Simulation summary

## rubidium lithium gold fluoride (Rb3Li2AuF9) (P-3m1, No. 164)
r²SCAN results
nearest-neighbour Li–F distance: 1.84 Å
nearest-neighbour Au–F distance: 2.01 Å
nearest-neighbour Rb–F distance: 2.89 Å

## La5Cu2Ga3Al15 (I4mm)
r²SCAN results
nearest-neighbour Cu–Al distance: 2.43 Å
nearest-neighbour Ga–Al distance: 2.51 Å
nearest-neighbour La–Al distance: 3.20 Å

## Gd3Si2S8At (C2/c)
r²SCAN results
nearest-neighbour Si–S distance: 2.11 Å
nearest-neighbour Gd–S distance: 2.86 Å
nearest-neighbour Gd–At distance: 3.24 Å

## barium terbium iridium oxide (Ba3Tb2IrO9) (P-3m1, No. 164)
r²SCAN results
nearest-neighbour Ir–O distance: 1.93 Å
nearest-neighbour Tb–O distance: 2.16 Å
nearest-neighbour Ba–O distance: 2.91 Å

## radium europium silver sulfide (RaEuAgS3) (C2/m, No. 12)
r2SCAN+rVV10 results
nearest-neighbour Ag–S distance: 2.64 Å
nearest-neighbour Eu–S distance: 2.75 Å
nearest-neighbour Ra–S distance: 3.14 Å

## lanthanum iridium aluminum boride (LaIr2AlB) (Cmcm, No. 63)
r²SCAN results
nearest-neighbour Ir–B distance: 1.93 Å
nearest-neighbour Ir–Al distance: 2.58 Å
nearest-neighbour La–B distance: 2.85 Å

## intermetallic Ni5RhIn3Sn3 (Pmm2, No. 25)
r²SCAN results
smallest nickel–nickel separation d_min: 2.57 Å
nearest-neighbour Ni–Sn distance: 2.57 Å
nearest-neighbour Rh–Sn distance: 2.61 Å
nearest-neighbour Ni–In distance: 2.65 Å

## intermetallic CaRhGa (Pnma, No. 62)
r²SCAN results
nearest-neighbour Rh–Ga distance: 2.53 Å
nearest-neighbour Ca–Rh distance: 2.98 Å

## Gd2NiRhB2N2 (P-4m2, No. 115)
r²SCAN results
nearest-neighbour B–N distance: 1.47 Å
nearest-neighbour Ni–B distance: 2.15 Å
nearest-neighbour Rh–B distance: 2.15 Å
nearest-neighbour Gd–N distance: 2.37 Å

## C12H34Cl2N4O2P2Pt (P-1, No. 2)
r2SCAN+rVV10 results
nearest-neighbour H–Cl distance: 2.16 Å

## intermetallic ScAu2Zn2Ga (P-3m1, No. 164)
r²SCAN results
nearest-neighbour Au–Zn distance: 2.59 Å
nearest-neighbour Sc–Ga distance: 2.91 Å

## strontium nickel aluminum germanide (Sr2Ni4AlGe3) (P-4m2, No. 115)
r²SCAN results
nearest-neighbour Ni–Ge distance: 2.40 Å
nearest-neighbour Ni–Al distance: 2.45 Å
nearest-neighbour Sr–Ni distance: 3.19 Å

## silver lead iron fluoride (Ag2PbFeF8) (P2/m, No. 10)
r2SCAN+U results
nearest-neighbour Fe–F distance: 1.94 Å
nearest-neighbour Ag–F distance: 2.24 Å
nearest-neighbour Pb–F distance: 2.45 Å

## bismuth titanium oxide (Bi2TiO5) (Cmcm, No. 63)
r²SCAN results
nearest-neighbour Ti–O distance: 1.82 Å
nearest-neighbour Bi–O distance: 2.19 Å

## C5H11N3S (P2_1/c, No. 14)
r2SCAN+rVV10 results
nearest-neighbour H–N distance: 1.02 Å
nearest-neighbour C–H distance: 1.09 Å
nearest-neighbour C–N distance: 1.34 Å
nearest-neighbour C–S distance: 1.69 Å

## rubidium potassium tin chloride (RbKSnCl4) (I4mm, No. 107)
r2SCAN+rVV10 results
nearest-neighbour Sn–Cl distance: 2.70 Å
nearest-neighbour K–Cl distance: 3.01 Å
nearest-neighbour Rb–Cl distance: 3.14 Å